Lu7MgAl7SiO24 in P1 by r2SCAN => net magnetization 0.00 μB per atom